Simulation summary

With r²SCAN, we obtain for SrGa2O4 (Pnma) a bulk modulus of 174 GPa. With r²SCAN, we obtain for BeAg2GeO4 (I-4) a bulk modulus of 130 GPa. Calculations on Pt5Hf4SnS20 (C2/m) with r²SCAN+rVV10 yield a bulk modulus of 41 GPa. Calculations on SnGa4Sb2Se (I-42m) with r²SCAN+rVV10 yield a bulk modulus of 53 GPa. With r²SCAN, we obtain for YRhGe (yttrium rhodium germanide) (Pnma) a bulk modulus of 127 GPa. With r²SCAN+U, we obtain for Cd2NiMnO4 (cadmium nickel manganese oxide) (P2/c) a bulk modulus of 164 GPa. With r²SCAN+rVV10, we obtain for GaHg2Te3I (Cm) a bulk modulus of 23 GPa. Calculations on Ti7MnFe16Si8 (Fm-3m) with r²SCAN yield a bulk modulus of 251 GPa. With r²SCAN, we obtain for LuFeCoSi2 (lutetium iron cobalt silicide) (I-4m2) a bulk modulus of 165 GPa. Calculations on TlBi (P63/mmc) with LDA yield a bulk modulus of 49 GPa. Calculations on RbIr2B2 (rubidium iridium boride) (I4/mmm) with r²SCAN yield a bulk modulus of 74 GPa. With GGA-PBEsol, we obtain for LiAuSb (P63/mmc) a bulk modulus of 70 GPa. Calculations on ErHPo (P-6m2) with r²SCAN yield a bulk modulus of 70 GPa. With r²SCAN, we obtain for Ti4N4F (I4/mmm) a bulk modulus of 251 GPa. Calculations on BeAl2S4 (beryllium aluminum sulfide) (I-4) with r²SCAN yield a bulk modulus of 60 GPa. With r²SCAN+rVV10, we obtain for LuZn2AuTe4 (lutetium zinc gold telluride) (R3m) a bulk modulus of 55 GPa. With r²SCAN, we obtain for Mn3SnGe2 (manganese tin germanide) (P6/mmm) a bulk modulus of 70 GPa. Calculations on ErPd5As (erbium palladium arsenide) (P4/mmm) with r²SCAN yield a bulk modulus of 151 GPa. With r²SCAN, we obtain for Sc2AlN (scandium aluminum nitride) (P63/mmc) a bulk modulus of 113 GPa. Calculations on MgZr2N3 (magnesium zirconium nitride) (Immm) with r²SCAN+rVV10 yield a bulk modulus of 229 GPa. With r²SCAN+rVV10, we obtain for Ti2Y2O5S2 (I4/mmm) a bulk modulus of 147 GPa. With r²SCAN, we obtain for B2P2O7F2 (P-3) a bulk modulus of 31 GPa. With r²SCAN+U, we obtain for BaZnMoF7 (barium zinc molybdenum fluoride) (P21/c) a bulk modulus of 59 GPa. With r²SCAN+rVV10, we obtain for LiInTe2 (lithium indium telluride) (Pmc21) a bulk modulus of 28 GPa. Calculations on Sr3LaP3 (strontium lanthanum phosphide) (R3c) with r²SCAN+rVV10 yield a bulk modulus of 48 GPa. Calculations on AlBP2 (I-42d) with r²SCAN+rVV10 yield a bulk modulus of 122 GPa. Calculations on Fe7Te6 (iron telluride) (Cmm2) with r²SCAN yield a bulk modulus of 27 GPa. With r²SCAN, we obtain for Sc3Zn6TlK2O12 (C2/m) a bulk modulus of 124 GPa. With r²SCAN, we obtain for V2Fe4GeSi (Pmmm) a bulk modulus of 171 GPa. With r²SCAN+rVV10, we obtain for Bi2In2RbCs5As2 (C2) a bulk modulus of 14 GPa. With r²SCAN+rVV10, we obtain for BiNa2AsS4 (P1) a bulk modulus of 24 GPa. With r²SCAN, we obtain for CrWO4 (chromium tungsten oxide) (C2/m) a bulk modulus of 256 GPa.